Relaxed structures from a DFT study of Fe on Ga's site near the interface of amorphous Al2O3 on amorphous InGaZnO4

They can include metastable forms and reference structures, such as a clean host or a free molecule. Learned potentials proposed many of the starting structures, and made any amorphous part.

A periodic cell (Al52FeGa19In20O158Zn20, charge +2, net moment 1 μB), relaxed in r2SCAN:
270
Lattice="11 0 0 0 11 0 0 0 25.6374" pbc="T T T"
O 7.577 9.454 0.196
O 0.281 9.862 0.246
Fe 8.264 3.691 0.322
In 2.595 3.938 0.504
Zn 6.848 0.151 0.73
Zn 3.526 0.523 0.682
O 5.714 7.177 0.662
In 9.405 9.05 1.048
O 8.873 5.238 1.091
Ga 5.71 5.298 1.084
In 10.931 6.092 1.143
In 3.582 7.491 1.094
O 1.392 7.66 1.124
O 5.888 3.225 1.197
O 3.854 5.364 1.334
O 9.08 2.745 1.533
O 3.329 9.79 1.596
O 0.314 0.911 1.741
O 3.049 2.188 1.658
Zn 0.054 2.821 1.665
Zn 1.459 9.576 1.849
O 0.881 4.447 2.196
O 5.759 0.26 2.371
O 9.635 7.461 2.51
O 8.766 10.54 2.464
Ga 5.812 2.096 2.587
O 6.38 5.549 2.88
Zn 8.406 5.799 2.98
Ga 10.339 0.218 3.122
O 4.289 7.683 3.1
Ga 2.84 2.008 3.466
Zn 8.895 2.854 3.539
O 0.384 9.665 3.497
In 4.244 9.86 3.505
O 7.239 2.019 3.736
O 1.056 6.688 3.707
O 4.607 2.651 3.903
Zn 4.978 4.677 3.978
Ga 1.319 4.852 3.987
Ga 10.717 7.917 3.967
In 7.354 10.889 4.136
O 2.872 0.338 4.166
O 9.354 4.543 4.241
Zn 2.87 7.093 4.287
In 6.018 7.309 4.309
O 1.612 2.988 4.378
O 10.109 1.449 4.47
O 5.998 9.373 4.495
O 3.196 5.16 4.576
O 7.92 6.868 5.002
Zn 1.574 10.156 5.049
O 2.938 8.812 5.135
O 6.174 4.202 5.525
O 8.761 10.056 5.473
Ga 5.651 2.421 5.554
Zn 0.144 2.947 5.712
O 10.628 8.1 5.764
O 6.56 0.905 5.92
O 0.838 4.912 5.914
In 8.289 4.961 5.975
O 5.033 6.804 6.131
In 2.776 4.086 6.427
In 9.747 0.554 6.475
O 4.09 2.344 6.614
In 8.649 8.221 6.583
O 0.81 10.757 6.738
Zn 0.271 6.537 6.762
In 3.868 8.292 6.937
O 9.696 2.645 7.016
Zn 2.695 0.935 7.124
O 1.478 2.565 7.249
O 4.12 10.399 7.311
Zn 5.649 5.388 7.37
O 9.386 6.286 7.404
O 1.72 7.692 7.623
In 6.327 10.815 7.643
O 7.412 4.419 7.798
O 7.026 8.809 7.781
Ga 0.801 9.307 7.917
O 8.409 0.415 8.118
O 3.993 4.523 8.075
In 8.057 2.539 8.511
O 6.044 1.875 8.642
Ga 4.381 2.712 8.581
O 10.106 9.056 8.655
In 0.203 3.07 8.85
Zn 8.496 5.514 9.045
O 4.181 8.315 9.046
O 3.31 1.17 9.129
Ga 3.857 10.215 9.22
O 5.956 6.119 9.256
O 1.942 9.78 9.36
O 10.916 1.131 9.571
Zn 2.265 7.619 9.58
In 6.309 8.157 9.648
O 9.376 3.775 9.696
O 5.685 10.371 9.788
In 9.347 10.882 9.948
Zn 1.629 0.543 10.116
O 1.596 3.914 10.144
O 8.328 7.074 10.244
Ga 9.994 7.911 10.18
Ga 4.71 5.292 10.306
O 4.514 3.432 10.404
O 0.514 6.959 10.407
Zn 6.075 1.219 10.534
O 8.025 1.428 10.574
O 3.224 6.412 10.765
Ga 2.879 3.038 11.236
O 9.769 9.385 11.336
O 2.17 1.428 11.7
In 9.086 2.749 11.749
In 1.306 5.452 11.658
O 3.421 9.355 11.809
O 5.475 5.921 11.993
Zn 7.55 6.318 11.982
Ga 4.272 7.518 11.964
O 5.939 8.485 11.965
O 5.212 1.224 12.227
O 10.784 3.81 12.345
O 8.247 4.589 12.425
Zn 5.023 10.326 12.406
O 2.828 4.258 12.595
O 10.163 1.113 12.762
Ga 0.985 1.229 13.068
Ga 9.822 8.968 13.145
O 8.343 7.764 13.245
Ga 2.326 9.104 13.303
Zn 4.388 4.926 13.428
O 0.577 8.296 13.426
O 3.287 7.333 13.484
Ga 5.955 2.052 13.649
O 0.533 5.66 13.643
O 7.824 2.2 13.689
Ga 6.733 8.46 13.78
O 1.6 10.745 13.9
O 5.93 3.863 13.961
Al 7.787 4.091 14.074
O 6.287 10.216 14.054
Al 0.075 4.058 14.203
O 1.005 2.553 14.293
O 9.539 9.963 14.649
Al 0.66 7.029 14.681
In 9.332 1.083 14.791
O 9.429 3.79 14.893
O 7.505 5.615 15.036
O 3.197 9.246 15.067
O 5.762 7.632 15.22
O 5.351 1.486 15.342
O 4.17 5.716 15.342
Al 3.696 7.526 15.31
Al 2.043 10.456 15.633
O 2.022 6.794 15.728
O 10.25 7.273 15.685
Al 6.202 10.958 15.655
O 3.107 3.43 15.816
Al 5.868 5.734 15.825
O 0.703 4.302 16.025
Al 1.449 2.548 16.064
Al 2.504 5.077 16.089
Al 8.668 6.534 16.067
O 7.835 0.366 16.212
Al 9.88 9.021 16.168
O 2.296 1.031 16.281
O 0.567 9.685 16.328
Al 4.635 2.79 16.388
O 8.202 8.285 16.354
O 10.571 1.896 16.471
Al 9.8 3.566 16.704
O 5.786 4.128 16.744
O 5.563 9.784 16.792
Al 6.539 8.252 16.933
O 8.951 5.166 17.202
O 8.091 2.834 17.281
O 3.998 7.685 17.305
O 6.68 6.419 17.366
Al 7.291 4.359 17.633
O 2.803 10.208 17.675
Al 7.909 1.169 17.783
O 4.346 1.973 17.907
O 2.537 5.223 17.867
Al 4.244 9.33 17.867
O 1.574 2.608 18.044
Al 1.065 9.627 18.029
Al 2.688 1.096 18.125
Al 2.764 6.893 18.337
O 10.184 9.136 18.399
O 10.357 3.538 18.494
O 1.41 7.991 18.52
Al 10.917 1.796 18.618
O 6.505 0.55 18.665
O 9.347 0.819 18.736
Al 1.178 4.313 18.677
O 6.746 8.53 18.72
O 0.916 0.218 18.807
O 0.159 5.787 18.888
Al 7.226 6.821 19.149
Al 9.48 5.096 19.175
Al 10.726 7.493 19.173
O 7.494 4.804 19.332
O 8.976 6.896 19.279
Al 5.153 1.558 19.458
Al 9.498 10.293 19.61
O 4.576 9.386 19.663
Al 6.403 9.998 19.809
O 3.404 0.939 19.873
O 3.461 6.741 19.961
O 0.442 1.903 20.415
O 6.022 2.87 20.421
O 1.825 4.222 20.406
O 5.983 6.436 20.378
O 8.027 10.159 20.507
Al 0.983 0.204 20.699
Al 6.216 4.678 20.807
Al 4.846 7.782 20.766
O 5.638 0.417 20.924
O 9.807 4.784 20.896
O 0.131 7.628 20.903
O 2.122 9.8 20.853
Al 3.788 10.543 20.947
O 10.473 10.338 21.037
Al 2.93 5.461 21.066
Al 1.165 2.99 21.534
O 6.189 8.834 21.496
O 4.378 4.587 21.657
Al 10.974 5.989 21.655
Al 6.611 1.781 21.773
Al 1.699 8.209 21.755
O 3.602 8.197 22.035
O 1.736 6.26 22.107
Al 7.628 9.598 22.132
O 8.294 2.315 22.313
O 7.288 4.823 22.294
Al 9.058 4.14 22.426
O 0.993 0.466 22.52
O 2.605 2.526 22.569
O 0.034 3.649 22.697
Al 10.632 10.207 22.838
O 3.877 10.985 22.758
Al 4.122 3.376 22.928
O 9.853 6.008 23.021
O 9.087 9.049 22.968
O 7.109 0.106 23.111
O 5.602 2.388 23.119
Al 2.445 0.875 23.32
O 0.788 8.838 23.27
O 5.108 6.448 23.61
Al 6.651 5.718 23.692
Al 4.172 7.887 23.651
Al 5.362 10.849 23.739
Al 8.464 1.328 23.803
Al 9.3 7.455 23.77
O 9.958 0.426 24.172
O 7.62 7.133 24.213
O 5.373 9.135 24.239
O 9.233 3.775 24.411
Al 0.031 3.862 24.415
O 4.076 3.467 24.701
O 2.849 8.007 24.775
O 2.124 0.506 24.971
Al 5.734 2.665 25.032
Al 1.063 8.357 25.011
O 6.688 4.562 25.086
O 5.207 0.812 25.241
O 7.516 1.949 25.196
O 1.011 5.076 25.206
O 10.275 7.619 25.244
Al 6.559 8.188 25.176
O 0.526 2.5 25.383
Al 0.4 0.683 25.499

A periodic cell (Al52FeGa19In20O158Zn20, charge +3, net moment 2 μB), relaxed in r2SCAN:
270
Lattice="11 0 0 0 11 0 0 0 25.6374" pbc="T T T"
O 7.593 9.43 0.167
O 0.278 9.845 0.229
Fe 8.178 3.688 0.356
In 2.619 3.942 0.495
Zn 6.759 0.039 0.741
Zn 3.529 0.541 0.673
O 5.745 7.193 0.664
In 9.413 9.028 1.035
O 8.6 5.174 1.134
Ga 5.742 5.337 1.093
In 3.619 7.517 1.082
O 1.44 7.695 1.12
O 6.101 3.238 1.202
In 0.034 6.138 1.223
O 3.882 5.366 1.31
O 9.084 2.74 1.497
O 3.355 9.806 1.58
O 0.295 0.879 1.731
O 3.076 2.212 1.655
Zn 0.082 2.78 1.668
Zn 1.482 9.618 1.834
O 0.827 4.428 2.217
O 5.751 0.267 2.379
O 9.655 7.392 2.487
O 8.782 10.466 2.484
Ga 5.899 2.096 2.6
O 6.362 5.569 2.906
Ga 10.342 0.179 3.134
Zn 8.372 5.836 3.097
O 4.295 7.689 3.092
Ga 2.882 2.013 3.47
O 0.404 9.637 3.484
In 4.248 9.859 3.507
Zn 8.958 2.844 3.552
O 1.066 6.667 3.64
O 7.335 1.963 3.71
O 4.659 2.642 3.885
Zn 4.994 4.672 4.018
Ga 1.321 4.837 4.002
Ga 10.736 7.898 3.96
O 2.868 0.331 4.138
O 9.371 4.541 4.242
In 7.378 10.861 4.157
Zn 2.874 7.086 4.268
In 6.005 7.309 4.342
O 1.634 2.98 4.374
O 10.151 1.428 4.466
O 6.001 9.367 4.497
O 3.2 5.156 4.571
O 7.923 6.836 5
O 2.939 8.799 5.127
Zn 1.584 10.152 5.051
O 6.204 4.169 5.532
O 8.787 10.048 5.491
Ga 5.632 2.409 5.592
Zn 0.161 2.932 5.72
O 10.631 8.065 5.746
O 6.542 0.888 5.904
O 0.841 4.916 5.905
In 8.321 4.913 6.01
O 5.02 6.788 6.144
In 2.773 4.095 6.44
In 9.755 0.563 6.492
O 4.061 2.337 6.606
In 8.666 8.209 6.601
O 0.818 10.755 6.734
Zn 0.281 6.532 6.789
In 3.856 8.287 6.945
O 9.653 2.675 6.97
Zn 2.676 0.932 7.144
O 1.46 2.576 7.258
O 4.111 10.395 7.309
Zn 5.657 5.398 7.402
O 9.398 6.269 7.412
O 1.718 7.696 7.626
In 6.325 10.806 7.641
O 7.404 4.428 7.826
O 7.025 8.796 7.774
Ga 0.803 9.313 7.932
O 8.405 0.419 8.118
O 3.997 4.516 8.07
In 8.051 2.541 8.52
O 6.036 1.874 8.626
Ga 4.375 2.713 8.594
O 10.101 9.047 8.64
In 0.207 3.081 8.874
O 4.179 8.316 9.049
O 3.305 1.171 9.129
Zn 8.5 5.514 9.067
Ga 3.857 10.214 9.223
O 5.951 6.123 9.279
O 1.941 9.781 9.369
O 10.918 1.112 9.51
Zn 2.269 7.622 9.592
O 9.38 3.772 9.697
In 6.309 8.162 9.655
O 5.689 10.373 9.776
In 9.342 10.89 9.956
Zn 1.621 0.544 10.118
O 1.605 3.924 10.149
O 8.33 7.08 10.247
Ga 9.997 7.914 10.181
Ga 4.718 5.295 10.341
O 4.516 3.435 10.41
O 0.515 6.96 10.402
Zn 6.071 1.217 10.531
O 8.02 1.44 10.568
O 3.227 6.415 10.778
Ga 2.881 3.042 11.247
O 9.773 9.391 11.331
O 2.155 1.436 11.695
In 1.308 5.461 11.667
In 9.074 2.752 11.762
O 3.421 9.362 11.809
O 5.477 5.929 12.016
Zn 7.552 6.33 11.994
Ga 4.273 7.526 11.975
O 5.939 8.493 11.964
O 5.206 1.23 12.223
O 10.777 3.82 12.34
O 8.245 4.598 12.426
Zn 5.015 10.333 12.421
O 2.828 4.26 12.603
O 10.156 1.111 12.749
Ga 0.976 1.234 13.066
Ga 9.823 8.977 13.145
O 8.343 7.774 13.248
Ga 2.323 9.11 13.303
Zn 4.381 4.93 13.445
O 0.575 8.302 13.423
O 3.278 7.341 13.489
Ga 5.949 2.057 13.646
O 0.536 5.667 13.647
O 7.821 2.205 13.683
Ga 6.733 8.469 13.783
O 1.598 10.753 13.893
O 5.928 3.866 13.963
Al 7.78 4.098 14.075
O 6.282 10.223 14.054
Al 0.07 4.066 14.2
O 0.993 2.557 14.292
O 9.537 9.972 14.649
Al 0.661 7.038 14.683
In 9.328 1.089 14.79
O 9.425 3.794 14.89
O 7.502 5.622 15.036
O 3.193 9.256 15.07
O 5.758 7.639 15.221
O 5.345 1.492 15.338
O 4.164 5.724 15.348
Al 3.69 7.534 15.314
Al 2.037 10.467 15.624
O 2.017 6.801 15.739
O 10.249 7.285 15.684
Al 6.196 10.966 15.654
O 3.1 3.436 15.815
Al 5.863 5.743 15.825
O 0.695 4.305 16.027
Al 1.444 2.554 16.062
Al 2.498 5.082 16.094
Al 8.668 6.545 16.058
O 7.829 0.375 16.209
Al 9.877 9.032 16.168
O 2.292 1.038 16.281
O 0.566 9.696 16.324
Al 4.631 2.798 16.382
O 8.198 8.292 16.351
O 10.569 1.9 16.476
Al 9.803 3.575 16.697
O 5.782 4.136 16.742
O 5.561 9.792 16.793
Al 6.536 8.26 16.929
O 8.954 5.179 17.199
O 8.091 2.845 17.276
O 3.994 7.691 17.309
O 6.678 6.425 17.367
Al 7.29 4.369 17.622
O 2.802 10.222 17.686
Al 7.905 1.18 17.777
O 4.343 1.98 17.902
O 2.534 5.222 17.875
Al 4.239 9.337 17.863
Al 1.067 9.64 18.023
Al 2.687 1.105 18.123
O 1.571 2.611 18.052
Al 2.755 6.898 18.334
O 10.177 9.145 18.387
O 10.358 3.549 18.489
O 1.408 8.005 18.52
Al 10.91 1.802 18.61
O 6.503 0.557 18.666
O 9.338 0.829 18.738
Al 1.172 4.315 18.682
O 6.743 8.536 18.719
O 0.904 0.224 18.813
O 0.163 5.801 18.888
Al 9.483 5.107 19.149
Al 7.226 6.83 19.142
Al 10.723 7.508 19.158
O 7.499 4.808 19.326
O 8.976 6.903 19.284
Al 5.149 1.562 19.449
Al 9.493 10.299 19.6
O 4.575 9.394 19.664
Al 6.402 10.005 19.801
O 3.405 0.952 19.875
O 3.449 6.741 19.963
O 0.417 1.907 20.423
O 6.022 2.877 20.41
O 1.79 4.226 20.432
O 5.976 6.436 20.367
O 8.025 10.154 20.503
Al 0.969 0.21 20.697
Al 6.217 4.681 20.778
Al 4.841 7.785 20.751
O 5.641 0.421 20.928
O 9.836 4.779 20.87
O 0.128 7.65 20.892
O 2.115 9.812 20.853
Al 3.78 10.55 20.94
O 10.462 10.337 21.035
Al 2.919 5.459 21.067
O 6.186 8.825 21.5
Al 1.111 2.994 21.555
Al 10.974 6.015 21.617
O 4.369 4.587 21.666
Al 1.701 8.216 21.742
Al 6.611 1.792 21.753
O 3.598 8.208 22.022
O 1.725 6.265 22.107
Al 7.636 9.575 22.12
O 8.296 2.332 22.333
O 7.303 4.821 22.263
Al 9.064 4.136 22.361
O 0.979 0.459 22.524
O 2.561 2.545 22.595
O 10.934 3.58 22.745
Al 10.629 10.19 22.829
O 3.867 10.998 22.756
Al 4.105 3.364 22.92
O 9.866 5.978 23.007
O 9.09 9.022 22.971
O 7.122 0.093 23.104
O 5.588 2.369 23.1
Al 2.429 0.877 23.32
O 0.785 8.824 23.268
O 5.132 6.485 23.605
Al 4.179 7.912 23.631
Al 6.654 5.715 23.652
Al 5.365 10.864 23.714
Al 8.448 1.277 23.781
Al 9.325 7.427 23.771
O 9.949 0.405 24.167
O 7.645 7.097 24.211
O 5.382 9.152 24.234
Al 0.015 3.871 24.453
O 9.211 3.875 24.571
O 4.083 3.437 24.704
O 2.865 8.011 24.763
O 2.116 0.511 24.976
Al 5.754 2.668 24.992
O 6.622 4.542 25.029
Al 1.085 8.357 25.001
O 7.527 1.978 25.148
Al 6.57 8.169 25.134
O 5.228 0.817 25.237
O 1.009 5.075 25.244
O 10.295 7.566 25.264
O 0.503 2.488 25.386
Al 0.382 0.666 25.48

A periodic cell (Al52FeGa19In20O158Zn20, charge +3, net moment 4 μB), relaxed in r2SCAN:
270
Lattice="11 0 0 0 11 0 0 0 25.6374" pbc="T T T"
O 7.594 9.431 0.166
O 0.278 9.845 0.229
Fe 8.178 3.688 0.357
In 2.618 3.941 0.495
Zn 6.761 0.042 0.741
Zn 3.529 0.541 0.673
O 5.744 7.193 0.664
In 9.413 9.028 1.035
O 8.6 5.174 1.134
Ga 5.741 5.337 1.092
In 3.619 7.517 1.082
O 1.44 7.696 1.119
O 6.101 3.237 1.202
In 0.035 6.138 1.223
O 3.882 5.366 1.31
O 9.084 2.739 1.497
O 3.355 9.806 1.58
O 0.295 0.879 1.73
O 3.077 2.212 1.655
Zn 0.081 2.78 1.669
Zn 1.482 9.618 1.834
O 0.827 4.428 2.217
O 5.751 0.267 2.378
O 9.655 7.392 2.486
O 8.782 10.467 2.483
Ga 5.899 2.096 2.6
O 6.361 5.57 2.905
Ga 10.342 0.179 3.134
Zn 8.371 5.836 3.096
O 4.294 7.689 3.092
Ga 2.882 2.013 3.471
O 0.404 9.637 3.484
In 4.248 9.859 3.507
Zn 8.958 2.845 3.553
O 1.065 6.667 3.639
O 7.335 1.963 3.71
O 4.659 2.642 3.885
Zn 4.994 4.672 4.017
Ga 1.321 4.837 4.002
Ga 10.736 7.898 3.96
O 2.868 0.331 4.138
O 9.371 4.542 4.242
In 7.377 10.861 4.157
Zn 2.873 7.086 4.268
In 6.005 7.309 4.343
O 1.634 2.979 4.373
O 10.151 1.428 4.466
O 6.001 9.367 4.497
O 3.2 5.156 4.571
O 7.923 6.837 5
O 2.938 8.799 5.127
Zn 1.583 10.152 5.05
O 6.204 4.17 5.531
O 8.787 10.047 5.49
Ga 5.632 2.41 5.592
Zn 0.163 2.931 5.721
O 10.631 8.065 5.746
O 6.543 0.888 5.904
O 0.841 4.916 5.905
In 8.321 4.914 6.01
O 5.02 6.788 6.144
In 2.773 4.095 6.441
In 9.755 0.563 6.492
O 4.061 2.338 6.606
In 8.667 8.209 6.601
O 0.818 10.755 6.734
Zn 0.28 6.532 6.788
In 3.855 8.288 6.945
O 9.654 2.674 6.971
Zn 2.677 0.933 7.144
O 1.461 2.576 7.259
O 4.111 10.396 7.309
Zn 5.657 5.398 7.402
O 9.397 6.269 7.412
O 1.718 7.696 7.626
In 6.325 10.806 7.641
O 7.405 4.428 7.825
O 7.025 8.797 7.774
Ga 0.804 9.313 7.932
O 8.405 0.419 8.118
O 3.997 4.516 8.07
In 8.052 2.541 8.52
O 6.036 1.875 8.626
Ga 4.375 2.714 8.593
O 10.101 9.047 8.64
In 0.207 3.081 8.874
O 4.18 8.316 9.048
O 3.306 1.171 9.129
Zn 8.499 5.515 9.067
Ga 3.857 10.214 9.223
O 5.952 6.123 9.279
O 1.941 9.781 9.369
O 10.918 1.112 9.511
Zn 2.27 7.621 9.592
O 9.38 3.773 9.697
In 6.31 8.162 9.655
O 5.689 10.373 9.776
In 9.342 10.89 9.956
Zn 1.621 0.544 10.118
O 1.606 3.924 10.148
O 8.33 7.08 10.247
Ga 9.997 7.914 10.18
Ga 4.72 5.295 10.342
O 4.516 3.435 10.41
O 0.516 6.96 10.402
Zn 6.071 1.218 10.531
O 8.02 1.44 10.568
O 3.228 6.415 10.778
Ga 2.881 3.042 11.247
O 9.774 9.391 11.331
O 2.155 1.437 11.695
In 1.31 5.462 11.666
In 9.073 2.753 11.762
O 3.421 9.362 11.809
O 5.477 5.93 12.017
Zn 7.553 6.33 11.994
Ga 4.273 7.526 11.975
O 5.939 8.493 11.964
O 5.206 1.23 12.222
O 10.78 3.817 12.341
O 8.243 4.597 12.426
Zn 5.016 10.333 12.42
O 2.828 4.261 12.603
O 10.156 1.113 12.749
Ga 0.976 1.234 13.066
Ga 9.823 8.977 13.144
O 8.343 7.774 13.248
Ga 2.323 9.109 13.303
Zn 4.382 4.93 13.445
O 0.575 8.301 13.423
O 3.278 7.341 13.489
Ga 5.949 2.056 13.646
O 0.534 5.666 13.646
O 7.82 2.205 13.683
Ga 6.733 8.469 13.783
O 1.597 10.752 13.893
O 5.927 3.866 13.965
Al 7.78 4.097 14.075
O 6.282 10.223 14.054
Al 0.07 4.065 14.2
O 0.993 2.556 14.293
O 9.537 9.972 14.648
Al 0.66 7.037 14.682
In 9.328 1.089 14.79
O 9.425 3.793 14.889
O 7.502 5.622 15.037
O 3.193 9.255 15.07
O 5.758 7.638 15.221
O 5.345 1.492 15.338
O 4.164 5.724 15.348
Al 3.689 7.534 15.314
Al 2.037 10.467 15.624
O 2.016 6.8 15.738
O 10.249 7.284 15.684
Al 6.196 10.965 15.654
O 3.1 3.436 15.815
Al 5.863 5.743 15.826
O 0.695 4.305 16.027
Al 1.444 2.553 16.062
Al 2.497 5.082 16.094
Al 8.668 6.545 16.058
O 7.829 0.374 16.209
Al 9.877 9.031 16.168
O 2.291 1.038 16.282
O 0.566 9.696 16.325
Al 4.631 2.798 16.382
O 8.199 8.292 16.351
O 10.569 1.9 16.476
Al 9.802 3.574 16.697
O 5.782 4.136 16.743
O 5.561 9.791 16.794
Al 6.536 8.26 16.929
O 8.954 5.179 17.199
O 8.091 2.845 17.276
O 3.994 7.691 17.309
O 6.678 6.425 17.367
Al 7.29 4.369 17.622
O 2.801 10.222 17.686
Al 7.905 1.18 17.776
O 4.343 1.98 17.903
O 2.533 5.222 17.875
Al 4.239 9.337 17.863
Al 1.066 9.64 18.023
Al 2.687 1.105 18.123
O 1.571 2.611 18.052
Al 2.755 6.897 18.334
O 10.177 9.145 18.387
O 10.357 3.549 18.489
O 1.408 8.005 18.52
Al 10.91 1.802 18.61
O 6.503 0.557 18.666
O 9.338 0.829 18.738
Al 1.172 4.315 18.682
O 6.743 8.536 18.719
O 0.904 0.224 18.813
O 0.163 5.801 18.889
Al 9.483 5.107 19.149
Al 7.225 6.829 19.142
Al 10.723 7.508 19.158
O 7.499 4.808 19.326
O 8.976 6.902 19.284
Al 5.149 1.562 19.449
Al 9.493 10.299 19.6
O 4.574 9.393 19.664
Al 6.402 10.005 19.801
O 3.405 0.952 19.876
O 3.449 6.741 19.963
O 0.417 1.907 20.423
O 6.022 2.877 20.41
O 1.79 4.226 20.433
O 5.976 6.436 20.367
O 8.025 10.154 20.503
Al 0.969 0.21 20.697
Al 6.217 4.681 20.779
Al 4.841 7.785 20.751
O 5.641 0.421 20.928
O 9.836 4.779 20.87
O 0.127 7.65 20.892
O 2.115 9.812 20.853
Al 3.78 10.55 20.94
O 10.462 10.337 21.035
Al 2.919 5.459 21.067
O 6.186 8.825 21.5
Al 1.111 2.994 21.555
Al 10.974 6.015 21.617
O 4.369 4.587 21.666
Al 1.701 8.216 21.742
Al 6.611 1.792 21.753
O 3.598 8.208 22.022
O 1.724 6.265 22.106
Al 7.636 9.575 22.12
O 8.295 2.332 22.334
O 7.302 4.821 22.263
Al 9.064 4.136 22.361
O 0.98 0.459 22.524
O 2.561 2.545 22.595
O 10.934 3.58 22.745
Al 10.629 10.19 22.829
O 3.867 10.998 22.756
Al 4.105 3.364 22.92
O 9.866 5.977 23.008
O 9.09 9.022 22.971
O 7.122 0.093 23.104
O 5.587 2.369 23.1
Al 2.429 0.877 23.32
O 0.785 8.824 23.268
O 5.132 6.485 23.606
Al 4.18 7.912 23.631
Al 6.654 5.715 23.652
Al 5.365 10.864 23.714
Al 8.449 1.277 23.781
Al 9.325 7.427 23.772
O 9.949 0.406 24.167
O 7.645 7.098 24.211
O 5.382 9.152 24.233
Al 0.015 3.872 24.453
O 9.211 3.874 24.572
O 4.083 3.437 24.704
O 2.865 8.011 24.763
O 2.116 0.511 24.976
Al 5.754 2.668 24.992
O 6.622 4.543 25.03
Al 1.085 8.357 25.001
O 7.527 1.977 25.149
Al 6.57 8.17 25.134
O 5.228 0.817 25.237
O 1.009 5.076 25.244
O 10.295 7.566 25.264
O 0.504 2.488 25.386
Al 0.382 0.667 25.48
